iron indium oxide (FeInO4) (P21/c) / PBEsol / density of states within about 0.4 eV of the Fermi level: 0.303 states/eV per atom / spin polarisation near the Fermi level: -12.61 % / largest spin moment on one atom: 2.148 μB